{"formula": "α-quartz SiO2", "sg": "P3221", "case": "S on O's site next to interstitial F, charge 0, spin 1/2, about C1 symmetry, nucleus: O with 2 Si at 1.60 to 1.61 Å, 2.65 Å from the atom with the most spin", "xc": "DD-PBE0 on HSE06 geometries", "¹⁷O A_iso [MHz]": -48.8, "electron–nuclear dipolar coupling constant T for ¹⁷O (A∥ = A_iso + 2T) [MHz]": -8.18, "quadrupolar coupling constant χ of oxygen-17 [MHz]": -5.69, "Voronoi spin population of the atom [electrons]": 0.056}
{"formula": "ferroelectric orthorhombic HfO2", "case": "O vacancy paired with Al replacing Hf (V_O–Al_Hf), charge +2, spin 1/2, on the O site with 4 Hf at a mean 2.18 Å, about C1 symmetry, nucleus: O with 1 Al at 1.93 Å and 2 Hf at 2.32 to 2.50 Å, with the most spin", "xc": "DFT-HSE06", "remark": "the electron may be partly the host's own", "¹⁷O A_iso [MHz]": -47.8, "electron–nuclear dipolar coupling constant T for ¹⁷O (A∥ = A_iso + 2T) [MHz]": -115, "quadrupolar coupling constant χ of oxygen-17 [MHz]": -12.3, "asymmetry of the EFG tensor": 0.32, "Voronoi spin population of the atom [electrons]": 0.753, "PAW-sphere s spin population of the atom [electrons]": 0.012}
{"formula": "monoclinic ZrO2", "sg": "P2_1/c, no. 14", "case": "Co replacing Zr (Co_Zr), charge +1, spin 2, about C1 symmetry, nucleus: O with 1 Co at 2.08 Å and 3 Zr at 2.11 to 2.23 Å, 2.08 Å from the atom with the most spin", "xc": "PBEsol on HSE06 geometries", "remark": "a lower, rearranged state exists; the ground state is unsure; another electronic state than HSE06's", "¹⁷O A_iso [MHz]": -14.1, "electron–nuclear dipolar coupling constant T for ¹⁷O (A∥ = A_iso + 2T) [MHz]": -4.35, "quadrupolar coupling constant χ of oxygen-17 [MHz]": -2.26, "Voronoi spin population of the atom [electrons]": 0.123}
{"formula": "alpha-Al2O3", "case": "Cu interstitial paired with N replacing O (Cu_i–N_O), charge +1, spin 1/2, about C1 symmetry, nucleus: O with 4 Al at 1.91 to 2.08 Å and 1 Cu at 1.96 Å, 1.96 Å from the atom with the most spin", "xc": "DFT-HSE06", "¹⁷O A_iso [MHz]": -30.7, "electron–nuclear dipolar coupling constant T for ¹⁷O (A∥ = A_iso + 2T) [MHz]": -10.6, "quadrupolar coupling constant χ of oxygen-17 [MHz]": 2.19, "asymmetry of the EFG tensor": 0.51, "Voronoi spin population of the atom [electrons]": 0.054, "PAW-sphere s spin population of the atom [electrons]": 0.004}
{"formula": "HfZrO4", "sg": "Pc", "case": "C on O's site next to Si on Hf's site, polar orthorhombic phase, Hf and Zr in alternate (001) planes, charge -1, spin 1/2, on the O site with 2 Hf and 2 Zr at a mean 2.19 Å, about C1 symmetry, nucleus: O with 2 Zr at 2.03 to 2.12 Å and 1 Hf at 2.04 Å, 2.48 Å from the atom with the most spin", "xc": "DFT-HSE06", "remark": "this charge is never the stable one", "¹⁷O A_iso [MHz]": -42.1, "electron–nuclear dipolar coupling constant T for ¹⁷O (A∥ = A_iso + 2T) [MHz]": -9.72, "quadrupolar coupling constant χ of oxygen-17 [MHz]": -0.83, "asymmetry of the EFG tensor": 0.54, "Voronoi spin population of the atom [electrons]": 0.066, "PAW-sphere s spin population of the atom [electrons]": 0.005}
{"formula": "rutile TiO2", "case": "Ru replacing Ti (Ru_Ti), charge 0, spin 1, about D2h symmetry, nucleus: O with 2 Ti at 1.91 to 1.97 Å and 1 Ru at 2.00 Å, 2.0 Å from the atom with the most spin, mean of 4 alike", "xc": "DFT-HSE06", "¹⁷O A_iso [MHz]": -1.58, "electron–nuclear dipolar coupling constant T for ¹⁷O (A∥ = A_iso + 2T) [MHz]": -4.77, "quadrupolar coupling constant χ of oxygen-17 [MHz]": -3.87, "asymmetry of the EFG tensor": 0.36, "Voronoi spin population of the atom [electrons]": 0.046, "PAW-sphere s spin population of the atom [electrons]": 0.001}
{"formula": "HfSiO4", "sg": "I4_1/amd, no. 141", "case": "Si on the Hf site paired with Si on the Hf site (Si_Hf–Si_Hf), charge +3, spin 3/2, about C1 symmetry, nucleus: O with 1 Si at 1.68 Å and 1 Hf at 2.18 Å, 2.82 Å from the atom with the most spin", "xc": "DD-PBE0 on HSE06 geometries", "¹⁷O A_iso [MHz]": -18.2, "electron–nuclear dipolar coupling constant T for ¹⁷O (A∥ = A_iso + 2T) [MHz]": -42.3, "quadrupolar coupling constant χ of oxygen-17 [MHz]": -13.9, "Voronoi spin population of the atom [electrons]": 0.831}
{"formula": "MgO", "sg": "Fm-3m, no. 225", "case": "O vacancy paired with Sc replacing Mg (V_O–Sc_Mg), charge 0, spin 1/2, about C2v symmetry, nucleus: O with 6 Mg at 2.09 to 2.13 Å, 3.61 Å from the atom with the most spin, mean of 4 alike", "xc": "r²SCAN on HSE06 geometries", "remark": "in a test radical the isotropic part was over 25% off the all-electron value", "¹⁷O A_iso [MHz]": -12.9, "electron–nuclear dipolar coupling constant T for ¹⁷O (A∥ = A_iso + 2T) [MHz]": -1.38}
{"formula": "beta-Ga2O3", "case": "Ga vacancy paired with Sn replacing Ga (V_Ga–Sn_Ga), charge -1, spin 1/2, on the Ga site with 4 O at a mean 1.84 Å and the Ga site with 4 O at a mean 1.84 Å, about Cs symmetry, nucleus: O with 2 Ga at 1.98 to 1.99 Å, with the most spin", "xc": "DFT-HSE06", "remark": "this charge is never the stable one", "¹⁷O A_iso [MHz]": -45.8, "electron–nuclear dipolar coupling constant T for ¹⁷O (A∥ = A_iso + 2T) [MHz]": -135, "quadrupolar coupling constant χ of oxygen-17 [MHz]": -14.7, "asymmetry of the EFG tensor": 0.29, "Voronoi spin population of the atom [electrons]": 0.934, "PAW-sphere s spin population of the atom [electrons]": 0.013}
{"formula": "bixbyite In2O3", "case": "Tc replacing In (Tc_In), charge +1, spin 3/2, on the In site with 6 O at a mean 2.18 Å, about S6 symmetry, nucleus: O with 1 Tc at 2.04 Å and 3 In at 2.19 to 2.27 Å, 2.04 Å from the atom with the most spin, mean of 6 alike", "xc": "DFT-HSE06", "¹⁷O A_iso [MHz]": -0.13, "electron–nuclear dipolar coupling constant T for ¹⁷O (A∥ = A_iso + 2T) [MHz]": 2.05, "quadrupolar coupling constant χ of oxygen-17 [MHz]": -2.33, "asymmetry of the EFG tensor": 0.72, "Voronoi spin population of the atom [electrons]": 0.062, "PAW-sphere p spin population of the atom [electrons]": 0.020}
{"formula": "rutile SnO2", "case": "N replacing O paired with Al replacing Sn (N_O–Al_Sn), charge -1, spin 1/2, about C2v symmetry, nucleus: O with 1 Al at 1.97 Å and 2 Sn at 2.04 to 2.05 Å, 2.79 Å from the atom with the most spin, mean of 4 alike", "xc": "DD-PBE0 on HSE06 geometries", "¹⁷O A_iso [MHz]": -2.78, "electron–nuclear dipolar coupling constant T for ¹⁷O (A∥ = A_iso + 2T) [MHz]": -2.19, "quadrupolar coupling constant χ of oxygen-17 [MHz]": 5.97, "Voronoi spin population of the atom [electrons]": 0.010}